Computed values

With DFT (PBEsol), we obtain for a (100) film of Na2Tl3Br5 (about 13 Å thick (on the ordered crystal's own axes), with Ag for the outermost Tl) a theoretical energy gap of 2.64 eV.

Calculations on an Al_Sn center (5-fold site) in Ba3Au8Sn3 intermetallic in P-1 (1 out of 6) with DFT (r2SCAN) yield a substitution energy E_sub of -0.23 eV.

With hybrid DFT (HSE06), we obtain for Hg substituting for Zn (site 2 of 2) in Zr4NiZn3 in P4/mmm (1 in 12) (remark: doubtful: the cells may differ in a second way, such as a distortion that only some of them made, so their differences needn't come from the stated change) a near-Fermi-level density of states (DOS, window half-width ≈ 0.4 eV) of 0.573 states/eV per atom.

With DFT (PBEsol), we obtain for an Al_Zn center in Ti2Pt3Zn2 intermetallic in R-3m (1 out of 8) a near-Fermi-level density of states (DOS, window half-width ≈ 0.4 eV) of 0.584 states/eV per atom.

Calculations on the yttrium copper oxide YCu2O4 in I41/a with hybrid DFT (HSE06) yield a theoretical energy gap of 0.00 eV.

With DFT (PBEsol), we obtain for Al substituting for In in CrPd6In in Pmmm (1 in 4) an a-axis lattice constant of 3.886 Å, a lattice parameter b of 3.894 Å, a cell parameter along the c axis of 7.784 Å, a mean distance between the dopant and its 12 nearest neighbours of 2.746 Å and a change in average atomic volume of -1.109 %.

Calculations on the (101) surface of copper cobalt bromide Cu2CoBr4 in I-42m (14.8 Å thick film) with HISS yield an ionisation energy of 7.15 eV.

With hybrid DFT (HSE06), we obtain for a neutral Mo vacancy (site 3 of 5) in WMo14Al in P4/mmm (32-atom cell) a near-Fermi-level density of states (DOS, window half-width ≈ 0.4 eV) of 0.553 states/eV per atom.

Calculations on GaBP2 in Pm with DFT (PBEsol) yield a theoretical widest DOS gap near the Fermi level EF of 0.375 eV and a theoretical electronic gap between occupied and empty levels of 0.375 eV.

Calculations on Ca2Zn3In intermetallic in Cm with r2SCAN+D3(BJ)-ATM yield a formation energy of -0.39 eV atom⁻¹.

With hybrid DFT (HSE06), we obtain for Hf6PtBi intermetallic in Pm-3 a near-Fermi-level density of states (DOS, window half-width ≈ 0.4 eV) of 0.592 states/eV per atom.

With HSE03, we obtain for the (110) surface of Ba2AuP in Fm-3m (11.0 Å film) a theoretical energy gap of 0.85 eV.

Calculations on the (11-20) surface of magnesium lanthanum niobium oxide MgLa2NbO6 in R-3 (8.6 Å thick film) with r2SCAN+rVV10 yield a near-Fermi-level density of states (DOS, window half-width ≈ 0.2 eV) of 0.321 states/eV per atom.

Calculations on the (10-11) surface of HfMn6Sn6 intermetallic in P6/mmm (8.2 Å thick film) with AM05 (remark: doubtful: it includes the strain energy of another functional's geometry) yield a surface energy γ of 1.49 J/m^2.

Calculations on the barium lanthanum iron oxide BaLaFeO4 in I4mm with HISS yield a maximum spin magnetic moment on a single atom of 4.154 μB.

With DFT (r2SCAN), we obtain for Zr4ZnPd17Ag2 intermetallic in I4mm a near-Fermi-level density of states (DOS, window half-width ≈ 0.4 eV) of 0.340 states/eV per atom.